DFT results

Within r²SCAN, Au migration by the vacancy mechanism in NbSi2 (P6222) (on Si's site, paired with a vacancy of Si) (remark: this method missed its lab check) is found to have an activation energy of diffusion at a fixed vacancy concentration of 0.66 eV. Vacancy-mediated migration of osmium in NbC (Fm-3m) (substituting for Nb, as a complex with a vacant Nb site) was studied in PBEsol on r2SCAN geometries (remark: the same calculation in r2SCAN missed its lab check; the ideal crystal is unstable in this method), where its activation energy of diffusion at a fixed vacancy concentration equals 4.29 eV. Within optB86b-vdW on r2SCAN geometries, vacancy-mediated migration of nickel in OsAl (Pm-3m) (substituting for Al, as a complex with a vacant Al site) (remark: the same calculation in r2SCAN missed its lab check; an upper bound) is found to have an activation energy of diffusion at a fixed vacancy concentration of 3.45 eV. Within PBEsol on r2SCAN geometries, Rh migration by the vacancy mechanism in RuSi (Pm-3m) (on Si's site, paired with a vacancy of Si) (remark: the same calculation in r2SCAN missed its lab check; an upper bound) is found to have an activation energy of diffusion at a fixed vacancy concentration of 2.12 eV. Within r²SCAN, vacancy-mediated migration of chromium in Ni2Al3 (P-3m1) (substituting for Ni, as a complex with a vacant Ni site) (remark: this method missed its lab check; an upper bound) is found to have an activation energy of diffusion at a fixed vacancy concentration of 2.33 eV. Vacancy-mediated migration of rhodium in TaN (P-6m2) (substituting for Ta, as a complex with a vacant Ta site) was studied in RPBE on r2SCAN geometries (remark: the same calculation in r2SCAN missed its lab check), where its activation energy of diffusion at a fixed vacancy concentration equals 2.55 eV. Vacancy-mediated migration of yttrium in ScAl (Pm-3m) (initial configuration Y on Al site plus V(Al), ground-state pair has Y shifted to the Sc site) was studied in RPBE on r2SCAN geometries (remark: the same calculation in r2SCAN missed its lab check; the whole cell distorts, so it may depend on the cell's size; an upper bound), where its activation energy of diffusion at a fixed vacancy concentration equals 2.23 eV.